First-principles data

* NbO₄V [Pmn2₁]: SevenNet-l3i5 (machine-learned potential) shear modulus (VRH average) 59.13 GPa, modulus of elasticity (Hill average) 158.2 GPa
* L10 CoPt [P4/mmm], (110) facet, d_slab = 3.8 Å: PBE magnetization M 1.24 Bohr magnetons per atom
* AsGa, (110) facet, d_slab = 6.0 Å: PBE IP 4.97 eV; vs measured: ionisation energy = 5.48 eV (single crystal, (110) face, 1x1 surface)
* body-centered tetragonal OZn, phosphorus substituting for oxygen, 1-in-16 replacement: PBEsol+D3(BJ) M_tot per cell 1 μB, largest local spin magnetic moment μ_spin 0.229 μB
* Ge2SbGaTe5 [P3m1]: rev-vdW-DF2 unit cell dimension a 4.194 angstrom, cell parameter along the c axis 16.71 angstrom
* O₆Si₂Ti [C2]: PBE mass per unit volume 2.399 g/cm³, nearest-neighbor distance averaged over all atoms 1.653 angstrom, unit cell dimension a 9.481 angstrom, lattice constant b 5.060 angstrom, cell parameter along the c axis 5.774 angstrom, conventional unit cell angle β 91.18 degrees
* Nb [I4/mmm], neutral niobium interstitial, 32-atom supercell at +1.5% (001) epitaxial strain: r2SCAN+D3(BJ) density of states N(E) averaged over approximately E_F ± 0.4 eV 1.032 states/eV per atom
* ordered CdS₀.₅Se₀.₅ [R3̄m], neutral cadmium interstitial, 28-atom supercell, referenced to the pure elements: MACE-MPA-0 (machine-learned potential) formation energy 1.18 eV
* t-LaO₄V, (110) facet, d_slab = 10.5 Å: PET-MAD-S 1.6+D3(BJ) (machine-learned potential) E_surf 0.92 J/m^2
* ordered Ta₀.₅Nb₀.₅C [C2/m]: PET-OMat-S (machine-learned potential) E_f -0.59 eV/atom
* O₂Si [Fddd], neutral silicon-site vacancy, 36-atom cell, Si-rich growth conditions: PBEsol (remark: doubtful) formation energy 16.30 eV
* ZrTi3B8 [P6/mmm]: PET-OMat-S (machine-learned potential) volume 9.0 Å^3/atom
* TiW4 [Fmmm], (010) surface, 9.0 Å film: EAM (force field) E_surf 2.30 J/m^2
* Ge3Si3N8 [R3], neutral Si vacancy, 28-atom cell, from the pure elements: PBE formation energy 9.58 eV
* CSi₇ [P4̄3m], boron substituting for carbon, 1-in-4 replacement: PBE unit cell dimension a 5.211 angstrom, mean distance between the dopant and its 4 nearest neighbours 2.099 angstrom, ΔV_atom/V_atom 0.973 %
* MoN₃W₂ [Cm]: r2SCAN+D3(BJ)-ATM calculated band-gap energy 0.00 eV